Computed values

crystal	case	functional	remark	bond distance R(Cl–Zr) [angstrom]	height z (z = 0 at the top heavy atom of the adsorbate-free surface) [angstrom]
a-SiO2 with CH3 bonded to surface Si at 4.1 groups/nm²	Cl atom (in Cl3Zr; bonded to Zr; one of 3 alike) of reacted ZrCl4 (split into Cl3Zr (on O) and Cl (on Si)), surface coverage 0.69 nm⁻²	r2SCAN+rVV10	one small patch, and a learned potential made the glass; other products may be lower	2.35	2.1